Calculated properties

HSE predicts that AuAl3As2Se2 [P-4m2, no. 115] has a calculated band gap of 1.51 eV.
LDA (VWN) gives AuPdCuSn [I-4m2, no. 119] a calculated band gap of 0.00 eV.
BLYP predicts that PbSiO3 [Pm-3m] (-4.5% biaxial strain in the (001) plane) has a calculated band gap of 0.81 eV.
When ZnS (P63mc) is measured, the band gap is 3.84 eV (6H). DSH gives 6H-ZnS [P6_3mc, no. 186] a calculated band gap of 4.06 eV.